Simulation summary

- N_O with added H near the a-HfO2/a-InGaZn4O7 interface, z = 6.7 Å into amorphous InGaZn4O7, with z = 0 at interface 1: r2SCAN (remark: one site in one model; shallow levels aren't counted; the passivant doesn't stay bonded at the defect; includes a wider rearrangement of the stack; its depth differs with its charge) lowest-formation-energy charge state with the Fermi level at the valence band edge of amorphous InGaZn4O7 4 e, q(EF = E_CBM), a-InGaZn4O7 0.00 e
- Rh3Te4 [C2/m], r2SCAN structure, axes b < c < a: r2SCAN + SOC + Boltzmann transport with a constant relaxation time (remark: the same calculation in r2SCAN missed its lab check on Hall coefficients for a constant mean free path; a component's sign depends on the scattering that is assumed) ordinary Hall coefficient R0 in the weak-field limit at 295 K, averaged over directions (negative for electron-like carriers) 2.19 ×10⁻¹⁰ m³/C